First-principles data

Crystal, Space group, Method, Lattice constant a [Å], c-axis lattice parameter [Å], Mass per unit volume [g/cc], Average nearest-neighbour interatomic distance [Å], avg. distance from Ga to its 4 NNs [Å]
trigonal ordered Ga0.5Al0.5P, P3m1, PBEsol, 3.847, 6.333, 3.245, 2.360, 2.361